Q: What does r2SCAN+rVV10 give for a 2D sheet of ordered W<sub>0.5</sub>Mo<sub>0.5</sub>SeTe (Pmn2<sub>1</sub>, No. 31) (1L) (remark: doubtful)?
A: The electron affinity χ is 4.58 eV.

Task: estimate the DFT (PBEsol) result for the (100) surface of orthorhombic MgGeN2 (Pna21) (13.8 Å film).
Answer: electron affinity χ 3.46 eV

Q: What does HSE06@PBE give for a 2D sheet of ordered Cd<sub>0.5</sub>Zn<sub>0.5</sub>Cl<sub>2</sub> (C2/m, No. 12) (layer count 2)?
A: The electron affinity χ is 3.53 eV.

Task: estimate the r2SCAN meta-GGA result for the (100) surface of Ga6P3Sb2As (C2) (12.3 Å film).
Answer: electron affinity χ 4.00 eV

Q: What does r2SCAN+D3(BJ)-ATM give for a (110)-oriented surface of thorite (ThSiO<sub>4</sub>) (10.1 Å thick)?
A: The electron affinity χ is 2.52 eV.

Task: estimate the HSE06@PBE result for a sheet of WMoO6 (Pmn21) (1 layer) (remark: doubtful).
Answer: electron affinity χ 7.18 eV

Task: estimate the AM05 result for the (010) surface of Ga3AlAs4 (Cm) (6.1 Å film).
Answer: electron affinity χ 4.63 eV

Measurements on SiO2 (amorphous) find an electron affinity of 0.9 eV (300 K, approximate).
Q: What does DFT (PBE) give for the (110) surface of orthorhombic tridymite (SiO2) (C2221) (4.4 Å film)?
A: The electron affinity χ is 2.88 eV.

Task: estimate the DFT (PBE) result for a (110) film of GaSb (about 9 Å thick, with As for the outermost Sb).
Answer: electron affinity χ 4.17 eV

Q: What does optB88-vdW give for a 2D sheet of ordered InSe<sub>0.5</sub>S<sub>0.5</sub> (P3m1, No. 156) (layer count 3) (remark: doubtful)?
A: The electron affinity χ is 5.10 eV.

Q: What does PBE+D3(BJ) give for a 2D sheet of ordered Zn<sub>0.25</sub>Cd<sub>0.75</sub>Se (I-42m, No. 121) (1L)?
A: The electron affinity χ is 4.04 eV.

Task: estimate the HSE06 hybrid DFT result for a (110)-oriented slab of BaMg<sub>2</sub>N<sub>2</sub> (barium magnesium nitride) (≈11-Å-thick layer with the outermost Ba substituted by Ca, indices in the ordered crystal's lattice basis).
Answer: electron affinity χ 3.25 eV

Task: estimate the DFT (PBE) result for a 2D sheet of MoSe<sub>2</sub> (molybdenum selenide) (at an in-plane biaxial strain of +0.5%).
Answer: electron affinity χ 3.72 eV

Task: estimate the DFT (PBE) result for a (110)-oriented surface of MgHfN<sub>2</sub> (magnesium hafnium nitride) (I-42d, No. 122) (8.6 Å thick).
Answer: electron affinity χ 2.67 eV

Q: What does HSE06 hybrid DFT give for a 2D sheet of BiSbTe<sub>3</sub> (remark: doubtful)?
A: The electron affinity χ is 4.22 eV.

Q: What does r2SCAN meta-GGA give for the (010) surface of Rb2Pd3Se4 (Fddd) (5.5 Å film)?
A: The electron affinity χ is 3.40 eV.